HSE06 gives Ni_Ru in WC-type RuB (on 1 of 18 sublattice sites) a DOS within ~0.4 eV of E_F of 0.227 states/eV per atom.
MVS predicts that V_N[0] in inverse perovskite TlCa3N (40-atom supercell) has a DOS within ~0.4 eV of E_F of 0.602 states/eV per atom.
PBEsol predicts that orthorhombic GaFe12Ge3 (Imm2) has a density ρ of 8.548 g cm⁻³, a mean nearest-neighbor separation of 2.488 Å, a unit cell dimension a of 5.088 Å, a b lattice parameter of 8.300 Å, a cell parameter along the c axis of 8.811 Å and an average distance between Ge and its 12 nearest neighbours of 2.555 Å.
PBEsol predicts that triclinic Np2Na6O7N (P1) (distant pair) has a minimum distance between the two nitrogen atoms of 3.943 Å.
PBEsol predicts that Sn_In (site 1 of 5) in orthorhombic In7AgBa2 (C222) (on 1 of 21 sublattice sites) has a DOS within ~0.4 eV of E_F of 0.364 states/eV per atom.
r2SCAN predicts that monoclinic Zn5S3Te2 (Cm) has a computed largest gap near E_F of 0.691 eV and a computed energy of the lowest unoccupied state relative to the highest occupied state of 0.691 eV.
r2SCAN gives tetragonal Rh3Ru (I4/mmm) a ΔE_f of 0.0 eV/atom.
r2SCAN gives Ca2MgV2O8 (R-3m) a photon energy at which the absorption coefficient reaches 10 μm⁻¹ of 4.090 eV, a power reflection coefficient at 589 nm of 13.70 %, a real part of the complex refractive index at 589 nm of 2.175, an imaginary refractive index (589 nm) of 0.000, a real part of the complex refractive index at 193 nm of 1.950 and an imaginary refractive index (193 nm) of 0.937.
HSE06@PBE predicts that the (10-10) surface of hexagonal MgS (P6_3mc) (d_slab = 3.5 Å) has an E_vac − E_CBM of 3.3 eV.
optB88-vdW predicts that Hg_Al in tetragonal AlNi4La2P3 (P-4m2) (on 1 of 4 sublattice sites) has a DOS within ~0.4 eV of E_F of 0.593 states/eV per atom.
r2SCAN gives the (010) surface of monoclinic CuLaSrSe3 (P2_1/m) (d_slab = 10.3 Å) a specific surface energy of 0.7 J m⁻².
r2SCAN predicts that Pt2Cu (Pnma) has a ΔE_f of -0.1 eV/atom.